First-principles data

CdPb₄Se₂Te₃ in R3m by GFN1-xTB (tight binding) -> elastic stiffness c44 45.14 GPa, ν (Hill average) 0.334, polycrystalline longitudinal elastic wave velocity vl 3.630 km s⁻¹, vt (polycrystal) 1.812 km s⁻¹, elastic Debye temperature θD 199.0 K